Crystal, Method, Remark, Result
film of amorphous La0.9Ga0.1O1.5 on GaN, r2SCAN with hybrid band edges, a learned potential made the glass; this method failed a lab check: barrier for electrons, "conduction band offset (CBO, La0.9Ga0.1O1.5 relative to GaN) 1.719 eV"
rhombohedral Zr3O(0001) on cubic ZrMo2(111), r2SCAN+rVV10, -, work of separation per unit area 5.68 J/m2; minimum distance across the interface d_min 2.90 Å; ΔΦ (Zr3O relative to ZrMo2) -0.22 eV
tetragonal InGaAs2(100) [zincblende (110)]/tetragonal CdSnP2(110) junction, HSE06 hybrid DFT, not checked against measurements, ΔEv (InGaAs2 relative to CdSnP2) 0.42 eV; ΔEc (InGaAs2 relative to CdSnP2) -0.19 eV
Ca0.5Pb0.5HfO3/PbSnO3 on Ca0.5Pb0.5HfO3(001), a dielectric-dependent hybrid + spin-orbit coupling, this method failed a lab check: barrier for electrons, ΔEc (PbSnO3 relative to Ca0.5Pb0.5HfO3) -1.819 eV
Zn(0001)/CoSi2(111) (fluorite type), r2SCAN+rVV10, -, "interface separation energy 1.88 J/m2; min(W_sep, 2γ_metal) 1.15 J/m2; contact angle 0 °; equilibrium interface separation deq 2.29 Å"
InAlP2(110) with an Er3Si5 overlayer, r2SCAN with HSE06 band edges, this method failed a lab check: a barrier's change between two contacts on one III–V crystal; this method failed a lab check: a barrier's change between two nitrides or other such compounds on Si or Ge; 4f levels left out, electron barrier height 1.08 eV; hole barrier height 1.16 eV
cubic FeCo(110) on cubic Fe(110), r2SCAN+rVV10, -, work of separation per unit area 5.96 J/m2; minimum distance across the interface d_min 2.45 Å; ΔΦ (FeCo relative to Fe) -0.03 eV
I-42d AgAlSe2(101) on I-42d AgGaS2(101), r2SCAN+rVV10 with dielectric-dependent hybrid r2SCAN band edges, not checked against measurements, ΔEv (AgAlSe2 relative to AgGaS2) 0.14 eV; ΔEc (AgAlSe2 relative to AgGaS2) 0.27 eV
Si(100) with a NbB2 overlayer, r2SCAN meta-GGA, -, γ_int 1.61 J/m2
monoclinic CuAl(10-1) on cubic Ir(111), r2SCAN+rVV10, -, work of separation per unit area 4.43 J/m2; minimum distance across the interface d_min 2.40 Å; ΔΦ (CuAl relative to Ir) -1.29 eV
film of amorphous Zr0.8Si0.2O2 on 4H-SiC, dielectric-dependent PBE0, a learned potential made the glass, theoretical band gap of the dielectric 6.102 eV
interface of GaSb with HgMgSe (Hg fraction 0.125) (substrate: GaSb(110)), HSE06 + spin-orbit coupling, -, ΔEv (GaSb relative to Hg0.125Mg0.875Se) 2.027 eV; theoretical Eg(GaSb) 0.593 eV; theoretical Eg(Hg0.125Mg0.875Se) 2.404 eV
amorphous Lu0.6Ga0.4O1.09N0.27 on SiGe, r2SCAN meta-GGA, a learned potential made the glass; this method failed its lab check, dielectric layer mass density 8.048 g cm⁻³; electronic contribution to the insulator's dielectric constant 4.066
1L-PtSe2 on a NiSi2(111) electrode, r2SCAN+rVV10 with HSE06 band edges, "this method failed a lab check: a barrier's change between two contacts, against spectra", electron barrier height 0.63 eV; hole barrier height 1.111 eV
hexagonal Ru(10-11) on orthorhombic CaCl2(010), r2SCAN+rVV10, this method failed a lab check: work of separation, work of separation per unit area 0.72 J/m2
I41/amd Mo2N(101) on R-3 Pd20Te7(11-20), r2SCAN+rVV10, -, work of separation per unit area 4.12 J/m2; minimum distance across the interface d_min 2.67 Å; ΔΦ (Mo2N relative to Pd20Te7) -1.28 eV